Calculated properties

* HfSiO4 [I41/amd], B on Si's site next to B on Si's site, charge -1, spin 1/2, about C1 symmetry, nucleus: O with 1 B at 1.50 Å and 2 Hf at 2.08 to 2.22 Å, 2.86 Å from the atom with the most spin: HSE06 (remark: this charge is never the stable one) PAW-sphere p spin population of the atom 0.024 electrons
* the Σ27 (552)[1-10] symmetric tilt grain boundary in bcc Nb: LAK + Landauer transport (remark: the same calculation in r2SCAN missed its lab check) RA 0.670 fΩ m², average electron reflection coefficient 55.2 %, specific Landauer conductance (per unit area) 0.8248 ×10¹⁵ S/m²
* Ru interstitial within a freestanding 2H-MoS₂ monolayer: rev-vdW-DF2 (remark: the same atoms are lower as another defect; not checked against measurements) formation energy of the neutral defect relative to hcp Ru 5.00 eV
* bare (110) face of RuAl, C atom (bonded to H, 2 C and Co, and to Ru of the surface) of intact adsorbed CoCp2, at a coverage of 1.00/nm²: r2SCAN on r2SCAN+rVV10 geometries (remark: partly dissociated, with a bond stretched by over 18%; may be in another magnetic state; at best metastable, as a reacted form is lower) initial-state Bader charge of C (no core hole) -0.20 e, C Bader charge (core-hole state, incl. hole charge) -1.17 e, Bader electrons gained by the adsorbate upon core-hole creation (overestimates the charge transfer) 0.91
* (111) surface of TiN with a full oxygen overlayer where the next nitrogen layer would lie and hydrogen on every third oxygen atom, N atom (in C12H35HfN4; bonded to 2 C and Hf) of reacted Hf(NEtMe)4 (turned into C12H35HfN4 (with H3 from the slab, on O)), at a coverage of 0.62/nm²: RPBE ΔSCF on r2SCAN+rVV10 geometries (remark: not checked against measurements; an idealized termination; other products may be lower; the hole is probably overscreened in this small cell; a charge-transfer final state, so the main line may lie higher) core-level N 1s binding-energy shift (relative to N bonded to 2 C and Hf in gaseous Hf(NEtMe)4, after adding the adsorbate-free surface's work function) 0.12 eV
* amorphous InGaZnO_x (In/Ga/Zn molar ratio 2/1/3), O atom (bonded to 2 In and 1 Ga; 3.60 Å from the defect) at interstitial H (charge -1; as a hydroxyl; nearest metals Ga at 2.3 Å, Zn at 2.6 Å, Ga at 2.6 Å, In at 2.8 Å and In at 2.8 Å): r²SCAN (remark: such values missed their lab check; a learned potential made the glass; metals trap two of the electrons, and in HSE06 such forms are almost never as stable as charge +1; includes a lasting rearrangement of the glass) C_Q (e²qQ/h) of ¹⁷O 4.20 MHz, ηQ 0.21
* rupture of the Si–N linkage upon OH⁻ attack on Si(NH₂)₃–NH₂ (a molecular model of silicon nitride) in aqueous media, 1 M etchant, no further explicit water, associative path: ωB97M-V/C-PCM//B3LYP-D4 (remark: this method missed its lab check; with so few waters the barrier may be far off; ωB97M-V's Si-N barriers are far below those from measured etch rates) maximum Gibbs energy rise from the reactants or any minimum to a later transition state at 25 °C 50.2 kJ/mol, decadic logarithm of the Eyring–Polanyi rate per bond in s⁻¹ at 25 °C with etchant at 1 mol dm⁻³ 4.0
* C vacancy with added H near the interface of nitrided SiO2 on the polar faces of 4H-SiC, interface 1 of nitrided SiO₂ on Si-face 4H-SiC (0001), 3.8 Å into the 4H-SiC: r²SCAN (remark: one site in one model; not checked against measurements) passivation reaction energy Er w.r.t. H₂ molecules, with the Fermi energy at the centre of the 4H-SiC band gap (negative values exothermic) -0.27 eV
* tetragonal BaTiO₃ (001) (space group P4mm) grown on SrO-terminated SrRuO₃(001) and capped by SrO-terminated SrMoO₃(001), in short circuit, 17 cation planes thick, ending in TiO2, cubic perovskite SrRuO3 and cubic perovskite SrMoO3 strained to fit the film, abrupt single-domain model, polarized away from the top interface: HSE06 band edges on the r2SCAN+rVV10 line-up (remark: this method missed its lab check; sensitive to the k-mesh; sensitive to spin; a band edge is near the Fermi level in r2SCAN+rVV10, so carriers may spill into the film) electron barrier Φe at the interface with negative bound polarization charge 0.75 eV, n-type SBH (polarization into the interface) 0.55 eV, hole barrier Φh at the interface with negative bound polarization charge 2.58 eV, EF − EV at the interface that the polarisation points towards 2.78 eV
* pristine Co(0001), band of the bend of CH bonded to two C and Co (the 3rd highest in wavenumber of 3 such; 2 modes per cell) at the reacting site after the step aniline → NHPh* + H* (aniline dissociates at a bond to H), cell area 0.8 nm²: r2SCAN+rVV10 (remark: such values missed their lab check in r2SCAN+rVV10; the product may have lower forms) harmonic frequency ω of the band's lowest-frequency mode 739 cm^-1, harmonic wavenumber of the highest mode in the band 758 cm^-1
* clean (110) facet of RuO₂, ordered monolayer of the amine C18H39N (R-NH2 → RNH2*, R = octadecyl), Γ = 2.55 molecules nm⁻², 1/cell: r2SCAN+rVV10 on rev-vdW-DF2 geometries (remark: not checked against measurements; r2SCAN+rVV10's magnetism here may be an artefact; without spin, though the layer may be magnetic) energy of reaction per attached molecule starting from the unfunctionalised substrate and the gas (negative if downhill) -3.71 eV
* adsorbed COOH on Ir(111) with preadsorbed CO at 3.9 per nm², surface cell area 1.03 nm²: RPBE//rev-vdW-DF2 (remark: the same calculation in rev-vdW-DF2 missed its lab check on clean surfaces) E_f [H₂O(g)/CH₄(g)/H₂(g) reference] 2.27 eV, ΔE_ads relative to the clean surface (positive = weaker adsorption) 0.37 eV
* bare Cu(100), C atom (bonded to O and 2 C, and to Cu of the surface; one of 2 alike) of intact adsorbed acetylacetone (enol), coverage 0.99 per nm²: RPBE ΔSCF on r2SCAN+rVV10 geometries (remark: not checked against measurements) core-level C 1s binding-energy shift (relative to C bonded to O and 2 C in gaseous Hacac, C-O 1.25 Å, C-C 1.43 to 1.50 Å, after adding the adsorbate-free surface's work function) -3.22 eV
* magnesium oxide (MgO), Hᵢ–Ga(Mg) complex, charge 0, C3v symmetry, local vibrational mode: the highest of 2, mainly a stretch of Ga-H: HSE06 at r2SCAN's lattice harmonic frequency ω 2331 cm^-1
* free pair of neutral lanthanum and lead atoms, ΔE = E_pair − ΣE_atom, lowest electronic state identified: scalar-relativistic Hartree-Fock (remark: not checked against measurements; lacks spin-orbit coupling, which matters here) interaction energy at a separation of 2 Å 10.05 eV, interaction energy at a separation of 2.2 Å 4.610 eV, interaction energy at a separation of 2.4 Å 1.934 eV, interaction energy at a separation of 2.6 Å 0.223 eV
* gas-phase reaction SiF₄ + H₂O₂ → SiF₃OOH + HF: ωB97X-D3(BJ) Si–F interatomic distance for the bond that reacts in the first reactant 1.57 angstrom, Si–F Mayer bond order in the first reactant (reacting bond) 1.20, Hirshfeld charge of Si in the first reactant 0.69 e, length of the reacting H–O bond in the second reactant 0.97 angstrom, H-O Mayer BO (reacting bond, reactant 2) 0.98
* amorphous Al2O3 on amorphous In3GaZn2O8, O atom (bonded to 3 Al at 1.77 to 1.84 Å; 4.7 Å into the amorphous Al2O3 from the interface) in a stack: r2SCAN ΔSCF on HSE06 geometries (remark: atoms' shifts narrowly missed their lab check; one small model of the interface) ΔEB(O 1s) referenced to the average line position inside the a-Al₂O₃ layer 0.47 eV
* α-Al₂O₃(0001) hydroxylated to 15.3 bridging OH/nm², reaction O-Ti(OiPr)3* + H2O → O-Ti(OH)(OiPr)2* + iPrOH (co-reactant's ligand exchange; following O-H* + Ti(OiPr)4 → O-Ti(OiPr)3* + iPrOH; the grafted Ti is bonded to one O and two OH of the surface), 1.37 nm² supercell: r2SCAN+rVV10 calculated energy gap of the unreacted thin slab including surface states 4.29 eV, calculated thin-slab band gap including surface states at the transition state 3.84 eV, calculated thin-slab band gap including surface states after the reaction and removal of any gaseous product 4.00 eV
* aqueous cleavage of the Si-O bond of Si(OH)2-O in the ring Si(OH)2O(SiH2O)3 (a cluster model of SiO2) by HF2⁻ with NH4⁺, reactants plus 3 explicit H2O, preformed etchant complex conc. 1 M, associative mechanism: PBE0-D3(BJ)/SMD//B3LYP-D4 (remark: this method missed its lab check; the change with temperature is unreliable) base-10 logarithm of the per-bond Eyring rate in s⁻¹ at 80 °C and a pre-associated etchant concentration of 1 mol L⁻¹ 3.8
* ferroelectric strontium bismuth tantalate, Cr(Bi) defect: r²SCAN closest chromium–oxygen distance, charge state +3 1.57 angstrom, Cr dopant offset from the lattice site at q = +3 0.93 angstrom, closest chromium–oxygen distance, charge state 0 1.85 angstrom, Cr dopant offset from the lattice site at q = 0 0.52 angstrom, closest chromium–oxygen distance, charge state -1 1.97 angstrom, Cr dopant offset from the lattice site at q = -1 0.95 angstrom
* C-type yttrium oxide, Hᵢ–Al(Y) complex, charge +2, spin 1/2, on the Y site with 6 O at a mean 2.28 Å, about C1 symmetry, nucleus: Al with 4 O at 1.80 to 1.82 Å, part of the defect, 3.09 Å from the atom with the most spin: HSE06 (remark: the isotropic part lacks core polarization) principal ²⁷Al hyperfine coupling of smallest magnitude -3.15 MHz, intermediate-magnitude principal value of the ²⁷Al hyperfine tensor -4.19 MHz, principal ²⁷Al hyperfine coupling of largest magnitude -4.53 MHz
* (101)-oriented α-cristobalite SiO₂ with a single-silanol surface concentration of 4.9 × 10¹⁴ cm⁻², Co atom (in CoHO2; bonded to O, and to 2 O of the surface) of the adsorbed product of the step O-Co(C5H5)* + H2O2 → O-Co(OOH)* + CpH (earlier: CoCp2 binds at O-H and loses Cp as CpH), at a coverage of 0.61/nm²: r2SCAN on r2SCAN+rVV10 geometries (remark: the product may have lower forms) initial-state Bader charge of Co (no core hole) 1.25 e, ground-state local spin moment of Co 2.57 Bohr magnetons
* layered hexagonal (held flat) AlN with Zn on 16.7% of the cation sites and Zr on 16.7% of the cation sites, clamped to the wurtzite phase's (0001) plane at +2% biaxial strain, one quasi-random Al32Zn8Zr8N48 cell: r2SCAN+rVV10 (remark: not checked against measurements) total energy difference with respect to the wurtzite-phase film 199.6 meV per formula unit
* (111) surface of BaF₂, reaction BaCl* + F* → Ba vacancy + BaFCl(g) at a top Ba atom (originally bonded to 7 F), 1.48 nm² surface cell: rev-vdW-DF2//r2SCAN+rVV10 (remark: not checked against measurements) desorption energy of the volatile etch product 5.52 eV